{"formula": "trigonal NaAlS2", "sg": "No. 164", "xc": "PET-MAD-S 1.6 (machine-learned potential)", "elastic tensor component C44 [GPa]": 26.55, "polycrystalline Poisson's ratio ν (Hill average)": 0.244, "longitudinal wave velocity of the polycrystalline aggregate [km s⁻¹]": 6.567, "transverse elastic wave velocity in the polycrystal [km s⁻¹]": 3.823, "Θ_D (elastic) [K]": 481.4}
{"formula": "tetragonal NaCaAsO4", "sg": "No. 82", "xc": "SevenNet-l3i5 (machine-learned potential)", "elastic tensor component C44 [GPa]": 15.24, "polycrystalline Poisson's ratio ν (Hill average)": 0.324, "longitudinal wave velocity of the polycrystalline aggregate [km s⁻¹]": 4.473, "transverse elastic wave velocity in the polycrystal [km s⁻¹]": 2.281, "Θ_D (elastic) [K]": 290.2}
{"formula": "rhombohedral ZnPtH6", "sg": "No. 148", "xc": "SevenNet-l3i5 (machine-learned potential)", "elastic tensor component C44 [GPa]": 19.52, "polycrystalline Poisson's ratio ν (Hill average)": 0.291, "longitudinal wave velocity of the polycrystalline aggregate [km s⁻¹]": 3.116, "transverse elastic wave velocity in the polycrystal [km s⁻¹]": 1.692, "Θ_D (elastic) [K]": 260.1}
{"formula": "tetragonal Ga4AlSb5", "sg": "No. 82", "xc": "PET-OMAD-S (machine-learned potential)", "elastic tensor component C44 [GPa]": 35.68, "polycrystalline Poisson's ratio ν (Hill average)": 0.266, "Vickers hardness (empirical model) [GPa]": 4.076, "longitudinal wave velocity of the polycrystalline aggregate [km s⁻¹]": 3.993, "transverse elastic wave velocity in the polycrystal [km s⁻¹]": 2.256, "Θ_D (elastic) [K]": 244.2}
{"formula": "tetragonal BeZnSi2Sb4", "sg": "No. 82", "xc": "PET-OMat-S (machine-learned potential)", "elastic tensor component C44 [GPa]": 43.36, "highest phonon frequency at q = 0 for the cell used in the calculation [cm⁻¹]": 473.5, "polycrystalline Poisson's ratio ν (Hill average)": 0.238, "longitudinal wave velocity of the polycrystalline aggregate [km s⁻¹]": 4.592, "transverse elastic wave velocity in the polycrystal [km s⁻¹]": 2.692, "Θ_D (elastic) [K]": 297.6}
{"formula": "hexagonal TaTi3C2N2", "sg": "No. 187", "xc": "PET-OMat-S (machine-learned potential)", "elastic tensor component C44 [GPa]": 75.06, "polycrystalline Poisson's ratio ν (Hill average)": 0.289, "longitudinal wave velocity of the polycrystalline aggregate [km s⁻¹]": 7.269, "transverse elastic wave velocity in the polycrystal [km s⁻¹]": 3.959, "Θ_D (elastic) [K]": 606.0}
{"formula": "Cs2Rb2OBr2", "sg": "I4/mmm", "xc": "optB88-vdW", "elastic tensor component C44 [GPa]": 3.06, "polycrystalline Poisson's ratio ν (Hill average)": 0.331}
{"formula": "cubic CrVCoSi", "sg": "No. 216", "xc": "DFT-PBEsol", "elastic tensor component C44 [GPa]": 113.0, "polycrystalline Poisson's ratio ν (Hill average)": 0.299, "longitudinal wave velocity of the polycrystalline aggregate [km s⁻¹]": 7.601, "transverse elastic wave velocity in the polycrystal [km s⁻¹]": 4.073, "Θ_D (elastic) [K]": 606.7}
{"formula": "tetragonal KNaSe", "sg": "No. 129", "xc": "MACE-MPA-0 (machine-learned potential)", "elastic tensor component C44 [GPa]": 10.03, "polycrystalline Poisson's ratio ν (Hill average)": 0.269, "longitudinal wave velocity of the polycrystalline aggregate [km s⁻¹]": 3.643, "transverse elastic wave velocity in the polycrystal [km s⁻¹]": 2.047, "Θ_D (elastic) [K]": 219.4}
{"formula": "Cd3HgZn3S7", "sg": "R3m", "xc": "PET-MAD-S 1.6 (machine-learned potential)", "elastic tensor component C44 [GPa]": 17.28, "polycrystalline Poisson's ratio ν (Hill average)": 0.355, "longitudinal wave velocity of the polycrystalline aggregate [km s⁻¹]": 4.266, "transverse elastic wave velocity in the polycrystal [km s⁻¹]": 2.023, "Θ_D (elastic) [K]": 238.7}
{"formula": "hexagonal Hf4AuGeC2", "sg": "No. 187", "xc": "PET-OMAD-S (machine-learned potential)", "elastic tensor component C44 [GPa]": 71.12, "polycrystalline Poisson's ratio ν (Hill average)": 0.290, "longitudinal wave velocity of the polycrystalline aggregate [km s⁻¹]": 4.400, "transverse elastic wave velocity in the polycrystal [km s⁻¹]": 2.392, "Θ_D (elastic) [K]": 316.6}
{"formula": "tetragonal Ru3CdSiGe", "sg": "No. 139", "xc": "PET-OMat-S (machine-learned potential)", "elastic tensor component C44 [GPa]": 50.38, "polycrystalline Poisson's ratio ν (Hill average)": 0.324, "longitudinal wave velocity of the polycrystalline aggregate [km s⁻¹]": 5.260, "transverse elastic wave velocity in the polycrystal [km s⁻¹]": 2.684, "Θ_D (elastic) [K]": 366.8}